## orthorhombic Cs<sub>2</sub>TiSe<sub>3</sub> in #63
r2SCAN+rVV10 shifted to the HSE06 gap results
direct optical absorption coefficient α at λ = 589 nm: 6.6 per μm

## orthorhombic TaOF<sub>3</sub> (tantalum oxytrifluoride) in #63
r2SCAN+rVV10 shifted to the HSE06 gap results
direct optical absorption onset E<sub>onset</sub> at 10 μm⁻¹: 5.55 eV

## α-titanium silicon carbide, point defect V<sub>Ti</sub><sup>0</sup>, 4f site at (1/3, 2/3, 0.13), Ti-rich limit
r2SCAN results
remark: ends as Si on Ti's site beside a vacancy of Si
E<sub>f</sub>: 4.8 eV

## orthorhombic Pt<sub>2</sub>TiSi in #63
r2SCAN results
electric field gradient (EFG) V<sub>zz</sub> at platinum nuclei: 7.61 ×10²¹ V/m²
(V<sub>xx</sub> − V<sub>yy</sub>)/V<sub>zz</sub> at the Pt site: 0.65